Ti2AsTe2 in R-3m; DFT-PBE; E_form: -0.8 eV atom⁻¹
NaO4PrSn in Pmc2_1; DFT-r2SCAN; E_form: -2.5 eV atom⁻¹
Mg5P4Sr in P-3m1; LAK; E_form: -0.9 eV atom⁻¹
CsF5Tl4 in I4; HSEsol; E_form: -1.9 eV atom⁻¹
AlBCaH8 in P-42m; DFT-r2SCAN; E_form: -0.3 eV atom⁻¹
Na2Ti3Br8 in R-3m; r2SCAN+rVV10; E_form: -1.5 eV atom⁻¹
CsCu2VSe4 in Pma2; DFT-r2SCAN; E_form: -0.8 eV atom⁻¹
AlEuGdO4 in I4mm; DFT-PBE; E_form: -3.1 eV atom⁻¹
Cm3Pd2Ga5Al4 in Amm2; DFT-r2SCAN; E_form: -0.6 eV atom⁻¹
CsCl-type TlBr in Pm-3m; r2SCAN+rVV10; E_form: -1.0 eV atom⁻¹; vs measured: formation enthalpy = -173.2 kJ/mol, or -0.8975 eV/atom (298.15 K)
TiNi2Cd in Fm-3m; DFT-r2SCAN; E_form: -0.2 eV atom⁻¹
BaBr6Sr2 in P-31m; r2SCAN+rVV10; E_form: -2.4 eV atom⁻¹